| compound | symmetry | method | formation energy [eV/atom] |
|---|---|---|---|
| Sr2Pt4AgSb3 | P-4m2 | PET-MAD-S 1.6 (machine-learned potential) | -0.78 |
| Al2B6P2Sb5As | Cm | DFT (PBEsol) | 0.31 |